DFT results

With r2SCAN, we obtain for LaYO2(O2) in Cm a static dielectric constant of 14.2.